1. isolated Sb adatom at a close-packed step edge of Ag(100): transition-state theory on r2SCAN+rVV10 (remark: this method missed its lab check on barriers) single-path rate of terrace migration by hopping at 25 °C 0.12 s⁻¹, single-path rate of terrace migration by hopping at 100 °C 57 s⁻¹, single-path rate of terrace migration by hopping at 250 °C 62000 s⁻¹, single-path rate of terrace migration by hopping at 400 °C 3e+06 s⁻¹
2. a single Hf adatom at a B step (with a triangular microfacet) of Pt(111): transition-state theory on PBEsol (remark: the same calculation in r2SCAN+rVV10 missed its lab check on barriers; the adatom is metastable, as it's lower once it enters or rearranges the surface) single-path rate of terrace migration by hopping at 25 °C 1.6e+09 s⁻¹, single-path rate of terrace migration by hopping at 100 °C 6.8e+09 s⁻¹, single-path rate of terrace migration by hopping at 250 °C 3.6e+10 s⁻¹, single-path rate of terrace migration by hopping at 400 °C 9e+10 s⁻¹
3. single Ni adatom at a square-microfacet (A-type) step on the Au(111) surface: transition-state theory on PBEsol with r2SCAN+rVV10's prefactor (remark: the same calculation in r2SCAN+rVV10 missed its lab check on barriers) single-path rate of terrace migration by hopping at 25 °C 3.1e+09 s⁻¹, single-path rate of terrace migration by hopping at 100 °C 1.1e+10 s⁻¹, single-path rate of terrace migration by hopping at 250 °C 4.7e+10 s⁻¹
4. lone Pt adatom on stepped Pd(111) at the B step (triangular microfacet): transition-state theory on PBEsol (remark: the same calculation in r2SCAN+rVV10 missed its lab check on barriers; the adatom is metastable, as it's lower once it enters or rearranges the surface; the program warned about an electronic state) single-path rate of terrace migration by hopping at 25 °C 5e+09 s⁻¹, single-path rate of terrace migration by hopping at 100 °C 1.6e+10 s⁻¹, single-path rate of terrace migration by hopping at 250 °C 6.1e+10 s⁻¹